Relaxed structures from a DFT study of interstitial Li at the P core of the 90° Shockley partial in GaP (F-43m)

They can include metastable forms and reference structures, such as a clean host or a free molecule. Learned potentials proposed many of the starting structures, and made any amorphous part.

The defect in the dipole's cell (Ga288LiP288, charge -3), relaxed in r2SCAN:
577
Lattice="18.8726 -18.9398 0.0166 21.1277 18.9398 -0.0294 0 0 15.4207" pbc="T T T"
P 19.648 -16.174 0.028
Ga 21.847 -15.371 0.022
P 15.067 -13.023 0.015
P 21.75 -13.007 0.011
Ga 17.296 -12.228 0.014
P 10.556 -9.867 0.016
P 17.274 -9.859 0.008
Ga 19.505 -9.07 0.005
P 19.546 -6.705 0.004
Ga 8.267 -5.877 0.012
Ga 21.777 -5.908 -0.001
Ga 28.391 -5.937 0.004
P 28.455 -3.578 -0.005
P 8.182 -3.515 0.013
P 21.902 -3.545 -0.003
Ga 3.677 -2.753 0.019
Ga 17.491 -2.757 0
P 17.815 -0.407 0
Ga 1.121 0.405 0.044
Ga 7.602 0.398 0.049
P 34.079 2.692 0.007
P 20.318 2.761 -0.01
Ga 29.425 3.469 0.014
Ga 36.296 3.546 0
Ga 15.993 3.615 -0.007
P 22.672 5.925 -0.012
P 29.422 5.867 -0.007
P 16.066 5.955 -0.01
Ga 18.273 6.725 -0.011
Ga 24.914 6.71 -0.014
Ga 31.674 6.67 -0.009
P 18.298 9.073 -0.013
P 24.952 9.077 -0.012
Ga 13.887 9.809 -0.012
Ga 20.507 9.867 -0.013
Ga 27.188 9.871 -0.011
P 13.872 12.139 0
P 20.478 12.222 -0.015
P 27.167 12.24 -0.015
Ga 22.689 13.02 -0.014
P 22.595 15.377 -0.015
Ga 30.695 -2.892 0.122
P 3.354 -0.396 0.084
Ga 13.375 0.595 0.233
P 31.302 -0.602 0.537
Ga 11.157 0.593 1.295
P 33.332 -0.604 1.648
P 11.771 -3.431 1.788
P 10.546 2.838 1.823
P 18.42 -13.016 1.942
P 25.041 -12.97 1.913
Ga 13.895 -12.276 1.942
Ga 20.638 -12.222 1.937
P 13.903 -9.881 1.934
P 20.612 -9.86 1.931
P 27.217 -9.842 1.91
Ga 16.146 -9.079 1.938
Ga 22.828 -9.056 1.928
Ga 29.434 -9.105 1.923
Ga 9.437 -9.034 1.944
P 29.43 -6.773 1.932
P 16.191 -6.703 1.939
P 22.865 -6.699 1.925
P 9.451 -6.634 1.935
Ga 18.439 -5.917 1.933
Ga 25.087 -5.91 1.92
Ga 11.709 -5.82 1.873
P 18.568 -3.551 1.936
P 25.191 -3.552 1.917
Ga 33.774 -2.92 1.89
Ga 27.42 -2.784 1.93
Ga 14.119 -2.699 1.902
Ga 20.82 -2.748 1.922
P 21.126 -0.393 1.908
P 27.691 -0.429 1.863
Ga 16.818 0.398 1.948
Ga 23.399 0.405 1.866
Ga 37.805 0.398 1.9
P 4.077 2.768 1.93
P 17.03 2.762 1.92
P 23.674 2.763 1.897
Ga 32.81 3.384 1.924
Ga 25.955 3.529 1.889
Ga 6.242 3.622 1.892
Ga 19.245 3.559 1.922
Ga 12.708 3.679 1.893
P 32.783 5.81 1.917
P 19.353 5.92 1.919
P 26.039 5.907 1.902
P 12.759 6.005 1.915
Ga 14.976 6.723 1.92
Ga 21.575 6.717 1.918
Ga 28.295 6.689 1.919
Ga 8.366 6.76 1.871
P 14.986 9.059 1.924
P 21.613 9.079 1.918
P 28.326 9.079 1.914
Ga 17.19 9.845 1.915
Ga 23.839 9.874 1.917
P 17.16 12.19 1.909
P 23.818 12.239 1.918
Ga 19.355 12.997 1.91
Ga 26.045 13.046 1.92
P 19.26 15.351 1.902
Ga 21.445 16.165 1.906
P 21.158 18.528 1.911
P 16.312 -16.186 1.955
Ga 18.528 -15.378 1.955
Ga 31.655 -6.092 1.967
P 31.64 -3.79 2.029
P 4.839 -3.529 1.953
Ga 7.068 -2.682 1.982
P 14.624 -0.383 1.973
Ga 4.477 0.413 1.996
P 30.45 2.665 1.988
P 6.76 -0.324 2.105
Ga 29.896 0.326 2.14
P 11.311 -0.348 3.519
Ga 26.128 -9.067 3.843
P 26.144 -6.722 3.849
P 12.809 -6.643 3.832
P 21.897 -3.551 3.846
P 34.857 -3.636 3.848
Ga 24.132 -2.749 3.843
Ga 10.755 -2.643 3.767
P 24.398 -0.393 3.82
P 36.715 -0.442 3.775
Ga 34.431 0.226 3.819
Ga 26.639 0.404 3.801
P 13.735 2.769 3.808
P 20.333 2.759 3.843
P 27.026 2.751 3.842
P 7.282 2.895 3.84
Ga 15.943 3.549 3.842
Ga 22.578 3.556 3.834
Ga 9.476 3.669 3.769
P 16.04 5.909 3.848
P 22.688 5.924 3.839
P 9.465 6.007 3.79
Ga 18.252 6.7 3.846
Ga 24.931 6.713 3.837
Ga 31.653 6.658 3.838
Ga 11.669 6.761 3.84
P 11.665 9.091 3.842
P 18.282 9.057 3.846
P 24.974 9.09 3.839
Ga 20.494 9.857 3.845
Ga 27.215 9.9 3.845
P 20.461 12.215 3.844
P 27.223 12.29 3.841
Ga 16.056 12.963 3.838
Ga 22.672 13.012 3.841
P 22.566 15.37 3.839
Ga 18.143 16.138 3.826
P 19.648 -16.177 3.877
Ga 21.851 -15.373 3.874
P 15.04 -13.064 3.868
P 21.746 -13.013 3.864
Ga 17.277 -12.253 3.868
Ga 23.949 -12.209 3.854
P 10.551 -9.878 3.867
P 17.265 -9.882 3.861
P 23.918 -9.854 3.853
Ga 19.497 -9.083 3.858
Ga 12.784 -9.042 3.853
P 19.544 -6.718 3.854
Ga 28.36 -5.966 3.859
Ga 15.074 -5.881 3.864
Ga 21.772 -5.91 3.85
Ga 8.34 -5.777 3.87
P 28.41 -3.63 3.863
P 15.172 -3.509 3.871
P 8.365 -3.362 3.875
Ga 30.617 -2.881 3.94
Ga 3.643 -2.763 3.868
Ga 17.463 -2.743 3.859
P 3.317 -0.402 3.87
P 17.804 -0.394 3.908
Ga 1.084 0.399 3.862
Ga 13.519 0.389 3.883
Ga 20.056 0.401 3.858
P 34.001 2.643 3.854
Ga 29.335 3.508 3.903
Ga 36.26 3.498 3.855
P 29.392 5.89 3.864
Ga 13.89 9.812 3.862
P 13.875 12.134 3.884
P 30.836 -0.593 3.988
Ga 7.742 0.591 4.102
Li 32.132 1.093 4.866
Ga 9.955 0.587 5.165
P 10.521 2.835 5.678
Ga 12.721 3.589 5.743
Ga 8.369 6.751 5.731
P 16.288 -16.203 5.808
Ga 18.509 -15.395 5.801
P 18.409 -13.029 5.796
P 25.038 -12.971 5.793
Ga 13.904 -12.27 5.797
Ga 20.629 -12.232 5.791
P 13.902 -9.88 5.778
P 20.603 -9.868 5.787
P 27.22 -9.847 5.766
Ga 16.146 -9.085 5.786
Ga 22.819 -9.063 5.777
Ga 29.433 -9.089 5.782
Ga 9.435 -9.044 5.797
P 29.431 -6.761 5.786
P 16.194 -6.714 5.778
P 22.851 -6.706 5.779
P 9.449 -6.643 5.795
Ga 31.643 -6.017 5.82
Ga 18.44 -5.925 5.78
Ga 25.071 -5.917 5.776
Ga 11.704 -5.826 5.778
P 4.813 -3.555 5.785
P 18.568 -3.563 5.775
P 25.161 -3.564 5.778
P 11.758 -3.432 5.775
Ga 20.817 -2.759 5.772
Ga 27.383 -2.788 5.787
Ga 33.786 -2.846 5.792
Ga 7.027 -2.698 5.783
Ga 14.077 -2.68 5.821
P 33.523 -0.558 5.8
P 21.116 -0.404 5.775
P 27.576 -0.434 5.761
Ga 4.31 0.402 5.823
Ga 16.665 0.403 5.83
Ga 23.346 0.412 5.758
Ga 37.734 0.369 5.768
P 30.424 2.641 5.829
P 4.067 2.771 5.787
P 17.012 2.756 5.775
P 23.655 2.766 5.772
Ga 19.24 3.545 5.769
Ga 32.815 3.472 5.848
Ga 6.242 3.621 5.787
Ga 25.924 3.551 5.776
P 12.749 5.943 5.754
P 19.351 5.909 5.771
P 26.028 5.921 5.775
P 32.779 5.853 5.778
Ga 14.961 6.705 5.777
Ga 21.576 6.705 5.768
Ga 28.286 6.695 5.797
P 14.979 9.049 5.791
P 21.611 9.068 5.769
P 28.322 9.081 5.781
Ga 17.183 9.848 5.774
Ga 23.837 9.861 5.768
P 17.15 12.196 5.777
P 23.809 12.225 5.765
Ga 19.344 13.008 5.771
Ga 26.033 13.026 5.763
P 19.246 15.364 5.771
Ga 21.435 16.173 5.766
P 21.142 18.537 5.759
P 31.633 -3.71 5.862
P 6.496 -0.381 5.854
P 14.371 -0.326 5.94
Ga 29.839 0.149 5.96
P 9.802 -0.371 7.368
Ga 10.405 -2.667 7.614
Ga 9.491 3.641 7.621
P 19.64 -16.18 7.728
Ga 21.84 -15.377 7.726
P 15.051 -13.042 7.726
P 21.744 -13.014 7.718
Ga 17.281 -12.24 7.724
Ga 23.939 -12.184 7.708
P 10.548 -9.88 7.728
P 17.264 -9.87 7.718
P 23.914 -9.837 7.706
Ga 12.789 -9.071 7.71
Ga 19.495 -9.078 7.714
Ga 26.13 -9.061 7.693
P 12.835 -6.687 7.685
P 19.533 -6.714 7.713
P 26.147 -6.717 7.7
Ga 28.363 -5.95 7.708
Ga 8.267 -5.879 7.723
Ga 15.092 -5.911 7.708
Ga 21.762 -5.916 7.708
P 21.873 -3.556 7.709
P 28.425 -3.615 7.705
P 34.839 -3.629 7.741
P 8.182 -3.517 7.722
P 15.219 -3.548 7.703
Ga 3.668 -2.753 7.723
Ga 17.489 -2.762 7.707
Ga 24.103 -2.754 7.702
P 17.814 -0.412 7.706
P 24.347 -0.397 7.707
P 36.744 -0.423 7.726
Ga 1.085 0.396 7.735
Ga 20.044 0.4 7.694
Ga 26.583 0.393 7.684
P 27.015 2.738 7.709
P 34.036 2.66 7.722
P 7.334 2.783 7.692
P 20.32 2.756 7.702
P 13.806 2.892 7.697
Ga 36.253 3.521 7.71
Ga 15.998 3.612 7.703
Ga 22.563 3.556 7.704
P 22.675 5.92 7.702
P 29.396 5.855 7.727
P 9.46 5.982 7.653
P 16.07 5.952 7.705
Ga 11.671 6.734 7.677
Ga 18.276 6.726 7.698
Ga 24.917 6.706 7.707
Ga 31.65 6.653 7.724
P 11.667 9.069 7.682
P 18.297 9.075 7.699
P 24.952 9.074 7.702
Ga 13.877 9.839 7.716
Ga 20.506 9.869 7.696
Ga 27.19 9.863 7.711
P 13.853 12.175 7.742
P 20.472 12.225 7.695
P 27.168 12.234 7.699
Ga 16.046 12.98 7.711
Ga 22.684 13.021 7.693
P 22.585 15.379 7.689
Ga 18.124 16.161 7.704
Ga 30.618 -2.785 7.777
P 3.331 -0.398 7.781
Ga 34.455 0.271 7.755
Ga 7.602 0.397 7.756
Ga 29.34 3.453 7.778
P 31.003 -0.511 7.853
Ga 13.38 0.594 7.94
Ga 11.159 0.593 9.004
P 11.77 -3.433 9.497
P 10.547 2.839 9.533
P 18.421 -13.017 9.648
P 25.042 -12.971 9.62
Ga 20.637 -12.226 9.644
P 13.901 -9.882 9.644
P 20.607 -9.864 9.639
P 27.222 -9.842 9.615
Ga 16.143 -9.08 9.648
Ga 22.822 -9.064 9.637
Ga 29.446 -9.105 9.623
P 29.442 -6.777 9.621
P 16.187 -6.705 9.649
P 22.851 -6.709 9.634
P 9.45 -6.638 9.645
Ga 18.434 -5.92 9.644
Ga 25.071 -5.926 9.626
Ga 11.708 -5.822 9.581
P 18.555 -3.555 9.65
P 25.157 -3.571 9.624
Ga 20.803 -2.753 9.639
Ga 27.375 -2.796 9.613
Ga 14.119 -2.701 9.611
P 21.065 -0.396 9.649
P 27.622 -0.443 9.585
Ga 23.306 0.413 9.634
Ga 37.815 0.392 9.626
P 4.074 2.768 9.634
P 17.031 2.757 9.63
P 23.656 2.764 9.638
Ga 25.94 3.539 9.649
Ga 6.241 3.621 9.599
Ga 19.245 3.555 9.633
Ga 12.709 3.681 9.602
P 32.784 5.801 9.634
P 19.354 5.916 9.627
P 26.032 5.913 9.639
P 12.759 6.008 9.624
Ga 14.976 6.728 9.63
Ga 21.575 6.716 9.629
Ga 8.368 6.761 9.578
P 14.985 9.066 9.636
P 21.614 9.079 9.626
P 28.328 9.064 9.639
Ga 17.19 9.851 9.629
Ga 23.838 9.877 9.628
P 17.16 12.195 9.629
P 23.817 12.242 9.624
Ga 19.353 13.006 9.623
Ga 26.045 13.048 9.628
P 19.26 15.357 9.619
Ga 21.444 16.167 9.617
P 21.168 18.529 9.626
P 16.315 -16.185 9.655
Ga 18.524 -15.38 9.654
Ga 13.893 -12.277 9.655
Ga 9.435 -9.039 9.658
Ga 31.63 -5.955 9.686
P 31.602 -3.622 9.744
P 4.838 -3.526 9.658
Ga 7.067 -2.681 9.688
Ga 33.769 -2.738 9.662
P 33.351 -0.455 9.671
P 14.624 -0.385 9.683
Ga 4.469 0.412 9.693
Ga 16.819 0.393 9.658
P 30.478 2.606 9.698
Ga 32.826 3.365 9.654
Ga 28.299 6.667 9.663
P 6.754 -0.323 9.809
Ga 29.916 0.241 9.774
P 11.311 -0.349 11.227
Ga 34.561 0.345 11.434
Ga 26.119 -9.093 11.548
P 12.809 -6.641 11.542
Ga 28.345 -6.056 11.546
P 28.341 -3.744 11.528
Ga 10.755 -2.643 11.476
Ga 26.6 0.366 11.488
P 13.733 2.769 11.518
P 7.28 2.897 11.549
Ga 9.475 3.672 11.478
P 9.466 6.01 11.499
Ga 11.671 6.765 11.549
P 20.468 12.214 11.549
Ga 22.677 13.014 11.55
P 22.575 15.372 11.546
Ga 18.159 16.167 11.548
P 19.649 -16.175 11.583
Ga 21.85 -15.375 11.581
P 15.074 -13.024 11.577
P 21.744 -13.016 11.572
Ga 17.299 -12.23 11.575
Ga 23.947 -12.219 11.562
P 10.553 -9.879 11.579
P 17.277 -9.864 11.571
P 23.909 -9.867 11.561
Ga 19.505 -9.074 11.568
Ga 12.786 -9.038 11.563
P 26.122 -6.757 11.553
P 19.545 -6.712 11.566
Ga 15.074 -5.88 11.575
Ga 21.772 -5.912 11.562
Ga 8.34 -5.775 11.579
P 21.888 -3.554 11.561
P 34.869 -3.613 11.556
P 15.169 -3.508 11.584
P 8.364 -3.36 11.583
Ga 3.649 -2.76 11.575
Ga 24.119 -2.759 11.552
Ga 17.459 -2.744 11.576
P 3.332 -0.4 11.579
P 17.785 -0.394 11.633
P 24.369 -0.403 11.554
P 36.808 -0.413 11.567
Ga 1.105 0.404 11.567
Ga 13.518 0.389 11.593
Ga 20.028 0.405 11.597
P 27.06 2.711 11.573
P 34.087 2.707 11.565
P 20.323 2.761 11.564
Ga 29.415 3.413 11.628
Ga 15.942 3.545 11.551
Ga 36.297 3.546 11.551
Ga 22.565 3.566 11.56
P 29.421 5.83 11.598
P 16.041 5.904 11.553
P 22.682 5.932 11.556
Ga 18.253 6.695 11.553
Ga 24.924 6.726 11.558
Ga 31.672 6.654 11.557
P 18.287 9.05 11.551
P 11.667 9.097 11.55
P 24.971 9.1 11.554
Ga 13.885 9.841 11.56
Ga 20.496 9.857 11.552
Ga 27.215 9.904 11.557
P 13.87 12.174 11.57
P 27.222 12.294 11.55
Ga 16.06 12.987 11.554
Ga 30.48 -2.892 11.687
Ga 7.739 0.592 11.807
P 29.925 -0.594 12.174
Ga 9.953 0.587 12.873
P 27.87 -0.581 13.223
Ga 27.379 -2.88 13.447
P 33.559 -0.447 13.368
P 10.518 2.835 13.388
Ga 8.371 6.751 13.443
P 16.318 -16.18 13.518
Ga 18.531 -15.38 13.515
P 18.423 -13.015 13.507
P 25.039 -12.97 13.504
Ga 13.94 -12.227 13.501
Ga 20.639 -12.226 13.502
P 20.608 -9.863 13.498
P 13.922 -9.848 13.489
P 27.223 -9.845 13.478
Ga 16.162 -9.065 13.496
Ga 22.823 -9.065 13.488
Ga 29.44 -9.091 13.497
Ga 9.437 -9.04 13.504
P 29.439 -6.759 13.497
P 16.203 -6.699 13.49
P 22.853 -6.71 13.49
P 9.449 -6.64 13.505
Ga 31.653 -6.017 13.518
Ga 18.448 -5.916 13.493
Ga 25.074 -5.939 13.483
Ga 11.704 -5.824 13.489
P 4.816 -3.551 13.495
P 18.574 -3.555 13.49
P 25.156 -3.587 13.483
P 11.756 -3.431 13.486
Ga 20.823 -2.753 13.491
Ga 33.77 -2.812 13.461
Ga 7.03 -2.696 13.493
Ga 14.074 -2.68 13.533
P 21.124 -0.399 13.5
Ga 4.316 0.405 13.536
Ga 23.356 0.415 13.486
Ga 37.844 0.403 13.481
P 4.065 2.773 13.499
P 17.004 2.756 13.488
P 23.665 2.77 13.484
Ga 19.231 3.548 13.484
Ga 25.941 3.549 13.469
Ga 32.94 3.517 13.496
Ga 6.242 3.622 13.498
Ga 12.718 3.59 13.454
P 12.747 5.945 13.465
P 19.346 5.911 13.482
P 26.034 5.921 13.482
P 32.84 5.896 13.487
Ga 14.96 6.703 13.477
Ga 21.569 6.711 13.48
Ga 28.296 6.69 13.493
P 14.982 9.046 13.479
P 21.609 9.073 13.479
P 28.326 9.079 13.485
Ga 17.189 9.835 13.476
Ga 23.834 9.869 13.479
P 17.168 12.181 13.468
P 23.81 12.23 13.476
Ga 19.359 13.003 13.477
Ga 26.034 13.032 13.472
P 19.272 15.359 13.473
Ga 21.458 16.174 13.479
P 21.213 18.542 13.491
P 31.629 -3.685 13.554
P 6.5 -0.379 13.565
Ga 16.653 0.404 13.55
P 30.699 2.676 13.568
P 14.363 -0.325 13.654
Ga 31.375 0.361 13.753
P 9.802 -0.37 15.078
Ga 10.405 -2.665 15.326
P 24.517 -0.396 15.343
Ga 34.552 0.333 15.311
Ga 26.837 0.386 15.285
Ga 9.49 3.64 15.333
Ga 23.945 -12.177 15.42
P 23.923 -9.828 15.418
Ga 12.796 -9.06 15.42
Ga 26.141 -9.051 15.405
P 12.838 -6.678 15.398
P 26.168 -6.7 15.413
Ga 15.096 -5.905 15.421
P 34.864 -3.649 15.38
P 15.221 -3.543 15.416
Ga 24.142 -2.745 15.408
P 36.783 -0.427 15.395
Ga 20.046 0.404 15.41
P 27.1 2.741 15.365
P 7.332 2.783 15.405
P 13.803 2.892 15.408
Ga 22.561 3.563 15.404
P 9.459 5.982 15.366
Ga 11.669 6.733 15.391
P 11.665 9.07 15.401
Ga 16.064 12.95 15.39
Ga 18.15 16.146 15.394
